{"compound": "triclinic AsSbY", "space_group": "P-1", "method": "hybrid DFT (HSE06)", "computed energy gap [eV]": 0.00}
{"compound": "rhombohedral NaO2Ta", "space_group": "R3m", "method": "hybrid DFT (HSE06)", "computed energy gap [eV]": 2.37}
{"compound": "monoclinic IrSSi", "space_group": "P21/c", "method": "hybrid DFT (HSE06)", "computed energy gap [eV]": 1.84}
{"compound": "monoclinic CsI4Mo", "space_group": "C2/m", "method": "r2SCAN+rVV10", "computed energy gap [eV]": 1.70}